DFT results

When Ru6Al5As (Immm, orthorhombic) is calculated with r2SCAN, the smallest principal Drude plasma energy ħω_p is 5.08 eV, the energy of the lowest plasmon mode is 23.19 eV and the width of the energy range where the principal components of Re ε differ in sign is 0.00 eV.
When FeIr4Al5 (P4/mmm, tetragonal) is calculated with r2SCAN, the smallest principal Drude plasma energy ħω_p is 3.76 eV.
We ran r2SCAN on Mg2Ir5CuB2 (P4/mbm) and found that its smallest principal Drude plasma energy ħω_p is 2.86 eV and its energy of the lowest plasmon mode is 17.77 eV.
We ran r2SCAN on NbW5 (Cmmm, orthorhombic) and found that its smallest principal Drude plasma energy ħω_p is 6.74 eV and its energy of the lowest plasmon mode is 15.32 eV.
We ran r2SCAN on Pt5Ge (C2/m, monoclinic) and found that its smallest principal Drude plasma energy ħω_p is 3.81 eV and its energy of the lowest plasmon mode is 23.67 eV.